Calculated properties

At the DFT-r2SCAN level, an O atom (bonded to 3 In; 3.21 Å from the defect) at interstitial H (charge +1; as a hydroxyl; nearest metals In at 2.5 Å, In at 2.6 Å, Ga at 2.6 Å, In at 3.0 Å and In at 3.3 Å) in amorphous In-Ga oxide (In:Ga = 2:1) (remark: not checked against measurements; a learned potential made the glass; without the cell's charged background, about 0.2 eV higher per unit of positive charge; with the core hole its sign may differ) shows an initial-state contribution to the O 1s binding energy shift from the average over O atoms in the defect-free film of -0.12 eV and an initial-state chemical shift of the O 1s XPS binding energy from the same atom's defect-free value of -0.04 eV.